Simulation summary

crystal, space group, system, experimental value, theory, calculated band gap [eV]
Pu3Ru, Pnma, -, -, DFT (PBE), 0.00
SrO, Cm, -, "SrO (rock-salt, Fm-3m): band gap = 5.9 eV", r2SCAN meta-GGA, 1.23
cesium magnesium bromide, "Pm-3m, #221", -, -, r2SCAN+rVV10, 3.50
BaPt(BO3)2, "R-3, #148", no spin, -, r2SCAN+U, 2.61
IrVO4, "P2/c, #13", -, -, HSE06 hybrid DFT, 0.09
SrMn4Al8, "I4/mmm, #139", -, -, r2SCAN meta-GGA, 0.00
cubic Ca3AsN, -, -, -, HSE06 hybrid DFT, 1.49
magnesium selenite, "Pnma, #62", -, -, HSE06 hybrid DFT, 5.61
cesium tetrachloroferrate(III), "C2/m, #12", -, -, r2SCAN+U+rVV10, 1.86
Li3BeF5, "P-421m, #113", -, -, r2SCAN meta-GGA, 8.72
CdGe2I6, "Pm, #6", -, -, r2SCAN+D4, 1.46
potassium hydrosulfide, "P4/nmm, #129", -, -, HSE06 hybrid DFT, 4.41
Cs3SbF6, "R3, #146", -, -, DD-r2SCANH with spin-orbit coupling, 8.14
thallium monotelluride, "P63/mmc, #194", -, -, HSE06 hybrid DFT, 0.44
CrV2SbO8, C2/m, -, -, r2SCAN+U, 0.75
MnThSe3, "Cmcm, #63", -, -, HSE06 hybrid DFT, 1.38